formula  symmetry  system  functional  remark  strong-absorption edge at α = 10 × 10⁴ cm⁻¹ [eV]
HfZrI4Cl2  C2  +1% biaxial strain in the (001) plane  r2SCAN+D3(BJ)  doubtful  0.566